Simulation summary

Crystal  System  Theory  Remark  Result
an O vacancy with added Cl near the interface of amorphous SiO2 on amorphous InGaZnO4 (model 2)  1.7 Å into the amorphous SiO2 from interface 1  HSE06  one site in one model; a nearby site is lower; a lower state of another sort isn't counted; not checked against measurements  E_b(Cl) at E_F = E_C of a-InGaZnO₄ (vs. free Cl atom, E_b > 0 means bound) 3.93 eV
Si dangling bond (backed by three O) with added Cl near the interface of SiO2 on Si(110)  4.3 Å from interface 2 on the amorphous SiO₂ side  HSE06  one site in one model; the site was built around H, so may be tight; a lower structure may be missing; not checked against measurements  Cl binding energy at fixed charge state q = 0 (free-atom reference, positive = bound) 4.67 eV; binding energy relative to an isolated Cl atom with the Fermi level at the Si valence band maximum (positive = bound) 3.82 eV; dissociation energy to release a free Cl atom with the Fermi level at midgap of Si (positive if bound) 4.39 eV; Cl binding energy with respect to the isolated atom, Fermi energy at the conduction-band edge of Si (positive if binding is favourable) 4.67 eV